First-principles data

| Compound | Symmetry | Theory | Direction-averaged linear CTE at 300 K from PBEsol [ppm/K] | Average linear thermal expansion coefficient from 300 to 1000 K calculated with PBEsol [ppm/K] | Mode-averaged Grüneisen parameter at 300 K calculated with the PBEsol functional |
|---|---|---|---|---|---|
| SnGe4Te5 | R3m | PBEsol, quasi-harmonic to first order | 11.2 | 11.3 | 0.96 |
| intermetallic Li₃Pd₄In₄ | Pm | PBEsol, quasi-harmonic to first order | 15.6 | 16.5 | 1.80 |